Simulation summary

## N interstitial defect near the interface between SiO2 and the underlying Si3N4, 3.1 Å into amorphous Si3N4 from interface 1, bonded to 1 N + 2 Si at charge +1 and to 3 Si at charge -3
TASK results
remark: one site in one model; shallow levels aren't counted
stable charge with the Fermi level at the VBM of amorphous Si3N4: 1 e
stable charge with the Fermi level at the CBM of amorphous Si3N4: -3 e

## amorphous In-Ga oxide (In:Ga = 2:1), In atom (bonded to 6 O and 1 H; to 7 O without the defect; 2.31 Å from the defect) at an O vacancy with one H 4.1 Å away (charge -1; as H on metal; the missing O was bonded to 1 In and 2 Ga; the metals nearest to the vacant site are In at 1.6 Å, In at 1.6 Å, In at 2.9 Å, In at 3.2 Å and Ga at 3.5 Å)
DFT (r2SCAN) results
remark: not checked against measurements; a learned potential made the glass; metals trap two of the electrons, and in HSE06 such forms are almost never as stable as charge +1; without the cell's charged background, about 0.2 eV higher per unit of positive charge; with the core hole its sign may differ
initial-state In 1s binding-energy shift (relative to its element's mean in the defect-free film): -0.05 eV
initial-state In 1s binding-energy shift (relative to the same atom without the defect): -0.09 eV

## EtSH adsorbed on bare anatase TiO2(001), adsorbed as the whole molecule, 0.78 per square nanometre
r2SCAN+rVV10 results
remark: not checked against measurements; the real surface's reconstruction is left out; the surface is metastable, as it has a lower form; at best metastable, as a reacted form is lower in r2SCAN+rVV10; a bond of the surface opens
adsorption energy (negative if bound): -1.12 eV

## amorphous In-Zn oxide (In:Zn = 1:1), O atom (neighbours Zn at 1.96 Å (which has 4 O), In at 2.11 Å (5 O), In at 2.17 Å (4 O), In at 2.37 Å (6 O); 2.52 Å from the defect) at an O vacancy (charge +2; the missing O was bonded to 4 In; nearest metals In at 2.2 Å, In at 2.3 Å, In at 2.4 Å, In at 2.8 Å and Zn at 3.2 Å)
HSE06 ΔSCF on r2SCAN geometries results
remark: not checked against measurements; a learned potential made the glass; without the cell's charged background, about 0.2 eV higher per unit of positive charge
core-level O 1s binding-energy shift (relative to its element's mean in the defect-free film): 1.03 eV

## amorphous mixed oxide of indium, gallium and zinc in the atomic proportions 1:3:6, O atom (bonded to 1 Ga and 3 Zn at 1.86 to 2.04 Å), quenched, defect-free, sample ID 5
LAK on r2SCAN geometries results
remark: such values missed their lab check; a learned potential made the glass
quadrupole coupling C_Q of ¹⁷O: -1.14 MHz

## iodine adatom on the (111) surface of platinum
detailed balance with unit sticking on optB88-vdW//rev-vdW-DF2 results
remark: the same calculation in rev-vdW-DF2 missed its lab check on binding energies
log10 of the desorption rate constant in s⁻¹ (200 °C): -16.0
log10 of the desorption rate constant in s⁻¹ (300 °C): -10.7
log10 of the desorption rate constant in s⁻¹ (400 °C): -7.0

## O-vacancy defect near the interface of an amorphous La2O3 film on amorphous SiO2, 0.5 Å into the a-La2O3 from interface 1
DFT (r2SCAN) results
remark: one site in one model; a nearby site is lower; a lower state of another sort isn't counted; includes a wider rearrangement of the stack; a lower structure may be missing; the same calculation in HSE06 missed its lab check
transition level above valence band of amorphous La2O3 (+2/0): 2.16 eV

## gaseous SiF3(hfac), name: trifluoro(hexafluoroacetylacetonato)silane
G0W0@ωB97X-D3(BJ)//ωB97X-D3(BJ) results
binding energy of occupied level 1 (counted from the highest, with levels of like energy grouped): 11.3 eV
binding energy of occupied level 2 (counted from the highest, with levels of like energy grouped): 11.9 eV
binding energy of occupied level 3 (counted from the highest, with levels of like energy grouped): 14.1 eV
binding energy of occupied level 4 (counted from the highest, with levels of like energy grouped): 15.5 eV
binding energy of occupied level 5 (counted from the highest, with levels of like energy grouped): 15.6 eV
binding energy of occupied level 6 (counted from the highest, with levels of like energy grouped): 15.9 eV

## A-type lanthanum sesquioxide, nearest-neighbor Ge_La–V_La pair, charge -1, spin 1/2, about C1 symmetry, nucleus: Ge with 4 O at 1.76 to 1.79 Å, part of the defect, 3.37 Å from the atom with the most spin
r2SCAN on HSE06 geometries results
remark: this charge is never the stable one; the isotropic part lacks core polarization
isotropic ⁷³Ge hyperfine coupling a: 3.07 MHz
axial ⁷³Ge hyperfine coupling b (A∥ = a + 2b): -0.11 MHz

## non-crystalline sp² BN, reaction B-N + H2S → B-SH + H-N of one molecule with one B-N bond, at the saddle point of the reaction at a single typical 1.46 Å bond, target B 3-fold coordinated by N, leaving N 3-fold by B at 121° and 129° to the bond
r2SCAN+rVV10 results
remark: the glass is a bond-switching model
imaginary wavenumber with the rest of the glass held still: 1241 cm-1
distance from the attacked B to the leaving N: 1.62 Å
distance from the attacked B to the molecule's S: 2.05 Å
distance from the molecule's S to the transferred H: 1.61 Å
distance from the leaving N to the transferred H: 1.39 Å

## a-InGaZnO4, one Ne atom, at one cell's bottleneck, in a ring of 2 Ga, 2 In, 1 Zn and 5 O atoms, centred 1.79 Å from the nearest atom of the undisturbed glass, closest contact Ne to O 2.31 Å
transition-state theory on r2SCAN+rVV10 results
remark: not checked against measurements; a learned potential made the glass; bonds of the glass change; uncertain by an order of magnitude or more; a real film may be far more permeable
log10 of the permeability in mol/(m s Pa) (that cell's, dilute gas, 25 °C): -50.1
log10 of the permeability in mol/(m s Pa) (that cell's, dilute gas, 200 °C): -36.8
log10 of the permeability in mol/(m s Pa) (that cell's, dilute gas, 400 °C): -30.1

## Br-modified Al(110) (17.8 Br nm⁻² added to the bare surface), recoil ejection of Br from the surface, bromine at the very top of the slab, attached through 1 Br–Al bond, recoiling perpendicularly outward, 0 K, 0.90 nm² cell
DFT (r2SCAN) results
length of its Br-Al bond to the surface (before the kick): 2.27 Å
Bader charge of the kicked Br (before the kick): -0.73 e
mean Bader charge of the Al bonded to it (before the kick): 2.27 e

## a-In-Zn-O (cation ratio In:Zn = 5:1), O vacancy holding one H (charge -1; with two electrons trapped on metals)
DFT (r2SCAN) results
remark: not checked against measurements; a learned potential made the glass; without the cell's charged background, about 0.2 eV higher per unit of positive charge; with the core hole its sign may differ; most sites may ionize in a larger cell; some sites aren't minima in HSE06; most sites are probably less stable than at charge +1
initial-state O 1s binding-energy shift (averaged over the O within 4 Å of the defect, relative to the same atoms without it, mean over 13 sites): -0.06 eV
initial-state O 1s binding-energy shift (averaged over the O within 4 Å of the defect, relative to the same atoms without it, lowest of 13 sites): -0.14 eV
initial-state O 1s binding-energy shift (averaged over the O within 4 Å of the defect, relative to the same atoms without it, highest of 13 sites): 0.07 eV

## amorphous mixed oxide of indium, gallium and zinc in the atomic proportions 2:3:1, O atom (bonded to 1 In and 2 Ga; to 1 In, 2 Ga and 1 Zn without the defect; 3.19 Å from the defect) at interstitial H (charge +1; as a hydroxyl; nearest metals Ga at 2.3 Å, In at 2.6 Å, In at 2.7 Å, In at 2.9 Å and In at 2.9 Å)
LAK on r2SCAN geometries results
remark: such values missed their lab check; a learned potential made the glass
quadrupole coupling C_Q of ¹⁷O: 4.71 MHz

## SiHI2 on the Si-terminated IrSi(011) surface (axes b < a < c) with a precoverage of 5.1 F per nm², periodic surface cell of 1.57 square nanometres
r2SCAN+rVV10//rev-vdW-DF2 results
remark: the same calculation in rev-vdW-DF2 missed its lab check on clean surfaces
formation energy (against HI(g), SiH4(g) and H2(g)): -3.66 eV

## nitrided GeO2 film on the Ge(001) substrate, N atom (bonded to 3 Ge at 1.82 to 1.92 Å; 3.7 Å from the defect's centre; 0.9 Å into the amorphous GeO2 from the interface) at a Ge dangling bond (backed by three Ge) (charge -1; 0.5 Å into the Ge from the interface) in a stack
HSE06 ΔSCF results
remark: atoms' shifts narrowly missed their lab check; one small model of the interface
core-level N 1s binding-energy shift (relative to the same atom without the defect): -0.38 eV

## (001)-oriented polar orthorhombic Hf0.5Zr0.5O2 (space group Pca2_1) between short-circuited (110)-oriented chromium electrodes, 8-cation-layer monodomain ordered-alloy film, abrupt interfaces, body-centered cubic chromium strained to match, cubic fluorite as the polarization reference
LDA on r2SCAN+rVV10 geometries results
remark: the same calculation in HSE06 missed its lab check; the electrode is strained by up to 5.4%
electron barrier (interface that the polarization points away from): 1.35 eV
electron barrier (interface that the polarization points toward): 1.63 eV
hole barrier (interface that the polarization points away from): 2.65 eV
hole barrier (interface that the polarization points toward): 2.37 eV

## tantalum trialuminide (space group I4/mmm), D0₂₂, shear (110)/[1-10], all other stress components relaxed
DFT (PBEsol) results
remark: the same calculation in r2SCAN missed its lab check; in r2SCAN an instability sets in before the peak
ideal shear strength (first peak of the true stress): 10.3 GPa

## gaseous Si2H5(NiPr2), name: (diisopropylamino)disilane
binary-encounter-Bethe (BEB) theory on G0W0 levels//ωB97X-D3(BJ) results
remark: not checked against measurements
electron-impact ionization rate coefficient (Maxwellian electrons, kT = 2 eV): 7.6e-16 m³/s
electron-impact ionization rate coefficient (Maxwellian electrons, kT = 3 eV): 6e-15 m³/s
electron-impact ionization rate coefficient (Maxwellian electrons, kT = 5 eV): 3.9e-14 m³/s
electron-impact ionization rate coefficient (Maxwellian electrons, kT = 10 eV): 2.1e-13 m³/s

## wurtzite GaN (space group P63mc), Ca on Ga's site next to Mg on Ga's site, charge 0, spin 1, about C1 symmetry, nucleus: Ga with 4 N at 1.92 to 1.95 Å, 1.93 Å from the atom with the most spin
PBEsol on HSE06 geometries results
remark: the isotropic part lacks core polarization
isotropic ⁶⁹Ga hyperfine coupling a: -37.9 MHz
axial ⁶⁹Ga hyperfine coupling b (A∥ = a + 2b): 1.09 MHz

## one S atom on free-standing pristine graphene, where it lands
r2SCAN+rVV10 results
harmonic wavenumber of the guest with the sheet held still (highest mode): 361 cm-1
harmonic wavenumber of the guest with the sheet held still (2nd highest mode): 208 cm-1
harmonic wavenumber of the guest with the sheet held still (3rd highest mode): 203 cm-1

## m-ZrO2(-111) fluorinated to 18.0 F per nm², reaction Zr(acac)2* + F* + Sn(acac)2(g) → Zr(acac)3* + SnF(acac)(g) at a top Zr atom (originally bonded to 6 F; already out on the surface, 6.4 Å from its lattice site), after surface restructuring, in a cell of 1.33 nm²
RPBE//r2SCAN+rVV10 results
remark: not checked against measurements; crowded by its periodic images; the surface has many rebuilt forms, and lower ones may exist; the surface is metastable, as it has a lower form
reaction energy of the ligand's uptake: 0.45 eV

## single hydrogen atom substituted into the rhodium lattice 3.7 Å beneath the (100) face, H in a side position in the vacancy, including vacancy formation
BEEF-vdW on rescaled rev-vdW-DF2 geometries results
remark: the same calculation in rev-vdW-DF2 missed its lab check on pure metals
substitution energy (H taken from gaseous ½ H2, Rh returned to solid Rh): 1.91 eV

## monoclinic hafnium(IV) oxide (space group P21/c), nearest-neighbor V_O–V_O pair, O sites: CN = 4 to Hf, d_avg = 2.20 Å, and CN = 4 to Hf, d_avg = 2.20 Å, M = 0 μB (q = 0), 1 μB (q = -1), metastable at q = 0
DD-r2SCAN results
remark: the host also self-traps holes; such values missed their lab check
emission width at 0 K (hole capture at charge -1): 0.44 eV

## Ga vacancy near the pseudomorphic Al0.5Ga0.5N/GaN(0001) interface, 6.0 Å into Al0.5Ga0.5N from interface 2, the N-polarity (000-1) surface of GaN adjoining Al0.5Ga0.5N, 4 N first neighbours
TASK results
remark: one site in one model; one charge is only metastable; the defect moves or rebonds away from this site; not converged with the cell's size; the same calculation in HSE06 missed its lab check
transition level above valence band of GaN (+4/+3): -0.76 eV

## gaseous SnH3(OMe), name: trihydrido(methoxo)tin
G0W0@ωB97X-D3(BJ)//ωB97X-D3(BJ) results
binding energy of occupied level 1 (counted from the highest, with levels of like energy grouped): 10.2 eV

## tungsten(IV) sulfide, S primary knock-on atom (PKA), 2H, 3-fold W-coordinated PKA, 150 atoms, T = 0 K, r2SCAN+rVV10 lattice constants, PKA direction [-1 0.24 0.76 0.03] at 38° to a bond, impact parameter 0.9 Å on the S atom 3.0 Å ahead, one run, E_PKA = 20.6 eV
DFT (r2SCAN) results
remark: not checked against measurements
potential energy over the perfect crystal's (at the trajectory's highest frame): 16.34 eV

## gas-phase dissociative ionization e⁻ + GaCl(NMe2) → GaCl + NMe2⁺ (rearranged) + 2 e⁻
ωB97M-V//ωB97X-D3(BJ) results
remark: not checked against measurements
thermochemical threshold energy at 0 K: 6.49 eV

## diamond-cubic Ge (space group Fd-3m), S on Ge's site next to interstitial O, in its lowest form at each charge
DFT (r2SCAN) results
lowest principal value of the elastic dipole (positive if it expands the crystal) (charge +2, Fermi level at the valence band top): 3.3 eV
middle principal value of the elastic dipole (positive if it expands the crystal) (charge +2, Fermi level at the valence band top): 5.0 eV
highest principal value of the elastic dipole (positive if it expands the crystal) (charge +2, Fermi level at the valence band top): 14.8 eV

## 2H-MoS2 (space group P63/mmc) doped with 2.3×10²¹ cm⁻³ chlorine occupying 6.25% of the sulfur sites, bulk layered crystal, periodic neutral dopants, undoped r2SCAN+rVV10 lattice, site symmetry 3m, no SOC
TASK on r2SCAN+rVV10 geometries results
remark: not checked against measurements; another form is close in energy, and other methods may prefer it; its carriers are neither clearly free nor bound
shift of the valence band edge on doping (aligned at the host's cores): -0.054 eV
spectral weight kept by the valence band edge: 97 %
share of the valence band edge on Cl: 0.5 %
spin splitting of the valence band edge (minority minus majority): 0.061 eV

## polar orthorhombic (Pca21) HfO2 with Y on 6.25% of the cation sites and W on 3.12% of the cation sites, cell and ions relaxed to zero stress, single Hf29Y2WO64 SQS cell
DFT (r2SCAN) results
mean static permittivity (at fixed strain): 22.6
static permittivity along the long axis a (at fixed strain): 19.8
static permittivity along b (at fixed strain): 25.0
static permittivity along the polar axis c (at fixed strain): 23.1

## one I atom filling a single Si vacancy 2.6 Å beneath the Si/Ti-terminated (0001) facet of Ti5Si3
rev-vdW-DF2 results
remark: this method missed its lab check on pure metals
substitution energy (I taken from gaseous HI minus ½ H2, Si returned to solid Si): 2.16 eV